DFT results

Task: estimate the r2SCAN+rVV10 result for Zr(NMe2)4 adsorbed on bare Co(0001) (coverage 0.68 per nm², intact).
Answer: net charge of the adsorbed species by Bader partitioning 0.02 e, adsorption-induced work function change -1.41 eV and unsigned net spin moment of the adsorbate by Hirshfeld population analysis 0.27 μB

Task: estimate the r2SCAN+rVV10 result for PhSH adsorbed on dried amorphous SiO2, with strained, exposed Si and 1.4 free OH per nm² (coverage 0.69 per nm², intact) (remark: one small patch, and a learned potential made the glass; the surface is metastable, as it has a lower form).
Answer: net charge of the adsorbed species by Bader partitioning 0.11 e and VL shift upon adsorption -0.73 eV

Task: estimate the r2SCAN+rVV10 result for NH2/(2×2)-O/Ir(111) with a quarter monolayer of fcc-site O (coverage 0.98 per nm², intact).
Answer: net charge of the adsorbed species by Bader partitioning -0.17 e, adsorption-induced work function change -0.56 eV and unsigned net spin moment of the adsorbate by Hirshfeld population analysis 0.00 μB

Task: estimate the rev-vdW-DF2 result for atomic C adsorbed on Sc/Si-terminated ScSi(010) (axes c < a < b).
Answer: net charge of the adsorbed species by Bader analysis -2.37 e, adsorption-induced work function shift Δφ for a surface area of 1.16 nm² per adsorbate 0.02 eV and highest harmonic wavenumber of the adsorbate 714 cm-1

Q: What does r2SCAN+rVV10 give for N2O-adsorbed hydroxylated bixbyite Y2O3 (111) surface, 3.1 bridging OH groups/nm² (coverage 0.52 per nm², intact)?
A: The net charge of the adsorbed species by Bader partitioning is -0.04 e and the VL shift upon adsorption is -0.08 eV.

Q: What does r2SCAN+rVV10 give for Zr(NMe2)4 adsorbed on bare Rh(111) (coverage 1.01 per nm², intact)?
A: The net charge of the adsorbed species by Bader partitioning is 0.23 e and the adsorption-induced work function change is -1.87 eV.

Task: estimate the rev-vdW-DF2 result for CNH adsorbed on the Al-terminated θ-CuAl2(001) surface.
Answer: net charge of the adsorbed species by Bader analysis -2.45 e, adsorption-induced work function shift Δφ for a surface area of 1.46 nm² per adsorbate -0.18 eV and highest harmonic wavenumber of the adsorbate 3310 cm-1

Task: estimate the r2SCAN+rVV10 result for N2O on clean Ta(110) (coverage 0.81 per nm², intact) (remark: at best metastable, as a reacted form is lower in r2SCAN+rVV10).
Answer: net charge of the adsorbed species by Bader partitioning -2.03 e and adsorption-induced work function change 0.08 eV

Q: What does rev-vdW-DF2 give for H(ads) on Mo(110) predosed with H to 5.3 atoms per nm² (1.12 nm² cell)?
A: The net charge of the adsorbed species by Bader analysis is -0.46 e, the work function change upon adsorption, ΔΦ is -0.06 eV and the highest harmonic wavenumber of the adsorbate is 1112 cm-1.

Task: estimate the rev-vdW-DF2 result for Ir(CH3C(O)CHC(CH2)O)(acac) adsorbed on Si-terminated IrSi(011) (axes b < a < c) (acac: acetylacetonate).
Answer: net charge of the adsorbed species by Bader analysis -3.01 e, adsorption-induced work function shift Δφ for a surface area of 1.57 nm² per adsorbate -0.71 eV and highest harmonic wavenumber of the adsorbate 3065 cm-1

Task: estimate the r2SCAN+rVV10 result for NH3 adsorbed on F-terminated Si(111), with one F on each top Si atom (coverage 0.87 per nm², intact) (remark: an idealized termination).
Answer: net charge of the adsorbed species by Bader partitioning 0.09 e and VL shift upon adsorption -0.71 eV

Q: What does rev-vdW-DF2 give for CH3C(CH2)N adsorbed on the Si-terminated NiSi2(111) surface?
A: The net charge of the adsorbed species by Bader analysis is -1.29 e, the adsorption-induced work function shift Δφ for a surface area of 1.15 nm² per adsorbate is -0.74 eV and the highest harmonic wavenumber of the adsorbate is 3044 cm-1.

Q: What does r2SCAN+rVV10 give for TiCl4 adsorbed on the clean α-Al2O3(1-102) surface (coverage 0.82 per nm², intact)?
A: The net charge of the adsorbed species by Bader partitioning is -0.46 e and the VL shift upon adsorption is 0.95 eV.

Q: What does rev-vdW-DF2 give for (110)-oriented γ-TiAl with Al(N(CH3)2)3Cl adsorbed on its Al-terminated surface?
A: The net charge of the adsorbed species by Bader analysis is -1.15 e, the adsorption-induced work function shift Δφ for a surface area of 1.83 nm² per adsorbate is -0.29 eV and the highest harmonic wavenumber of the adsorbate is 3070 cm-1.

Q: What does rev-vdW-DF2 give for cyclo[CCHCHCHCHCH] adsorbed on Mo/N-terminated β-Mo2N(001)?
A: The net charge of the adsorbed species by Bader analysis is -0.97 e, the adsorption-induced work function shift Δφ for a surface area of 1.08 nm² per adsorbate is -0.08 eV and the highest harmonic wavenumber of the adsorbate is 3087 cm-1.

Task: estimate the rev-vdW-DF2 result for CCCC adsorbed on Si-terminated TaSi2(10-12).
Answer: net charge of the adsorbed species by Bader analysis -4.44 e, adsorption-induced work function shift Δφ for a surface area of 1.53 nm² per adsorbate -0.01 eV and highest harmonic wavenumber of the adsorbate 1176 cm-1